Simulation summary

- (001)-oriented Ir2Ba surface (P4_332), 6.7 Å thin film: PBEsol electron work function 3.36 eV
- (10-10)-oriented α-uranium trioxide surface (P-3m1), 9.8 Å thin film: rVV10+U electron affinity χ 5.82 eV
- (110)-oriented tantalum nitride surface (I4_1md), 5.1 Å thin film: r2SCAN electron affinity χ 2.79 eV
- CuAsSe (Pnma), neutral Cu monovacancy, vs. pure elements, 24 atoms/cell: PBEsol ΔE_f 0.26 eV
- chalcopyrite zinc silicon arsenide, substitutional Ru on the Si site, 1 in every 8 substituted: r2SCAN+D3(BJ)-ATM (remark: doubtful: it includes the strain energy of another functional's geometry) substitution energy 1.31 eV
- Al2Mn2V3 (R-3m): r2SCAN (remark: doubtful) average volume per atom 13.5 Å³/atom
- ordered MgS0.5Se0.5 (I-42d): HSE06 calculated band gap 3.94 eV
- Lu2Y3LaN6 (C2): r2SCAN+rVV10 harmonic mean of the directional hole effective masses 0.403 mₑ
- Y6As2Sb3Bi (P-1), substitutional Sn on the Sb site (site 2 of 2), 1 in every 12 substituted: HSEsol average DOS within approximately ±0.4 eV of the Fermi level 0.143 states/eV per atom
- Ni3Ti5 (P4/mmm): SevenNet-0 (machine-learned potential) (remark: without LO-TO splitting) ω_max(Γ) 252 cm⁻¹
- Z phase (CrNbN), neutral Nb monovacancy, vs. pure elements, 24 atoms/cell: r2SCAN ΔE_f 3.18 eV
- BiScTe3 (R3m), sheet, 1 layer: LDA enthalpy of formation -0.27 eV per atom
- MgTi2O4 (R3m), Se substituting for O (site 4 of 4), 1 in 16: r2SCAN substitution energy 5.26 eV
- MnZr10Sb5 (C2): PBEsol average DOS within approximately ±0.4 eV of the Fermi level 0.854 states/eV per atom, spin polarisation in the vicinity of the Fermi level 1.76 %, highest spin magnetic moment among all atomic sites 2.099 Bohr magnetons
- (11-20)-oriented ordered In0.6Ga0.4P0.4Sb0.6 surface (R3m), 4.3 Å thin film: HISS+SOC electron affinity χ 3.57 eV
- (001)-oriented BeLiN surface (P2_1/c), 4.7 Å thin film: r2SCAN+D3(BJ)-ATM electron affinity χ 3.63 eV